First-principles data

r2SCAN run on Hf3Si [P42/n, #86], (201) facet finished: specific surface energy = 2.21 J/m^2
r2SCAN run on Zr3Mn2Ni4 [P-1, #2], (10-4) facet finished: specific surface energy = 2.19 J/m^2
r2SCAN+U run on CuMnTe4O10 [P42/nbc], (110) surface finished: specific surface energy = 0.48 J/m^2
r2SCAN run on KGeIO6 [P312], (0001) surface (remark: may be polar) finished: specific surface energy = 1.16 J/m^2
r2SCAN run on weberite Na2NiCrF7, (011) facet (remark: may be polar) finished: specific surface energy = 0.97 J/m^2
r2SCAN run on V6MnSi [Pm-3, #200], (111) facet finished: specific surface energy = 2.72 J/m^2
r2SCAN run on Ti12Sn3O30(NO2) [C2, #5], (011) facet finished: specific surface energy = 0.91 J/m^2
r2SCAN run on MgZn7Sn8As16 [I-4, #82], (112) facet (remark: may be polar) finished: specific surface energy = 0.78 J/m^2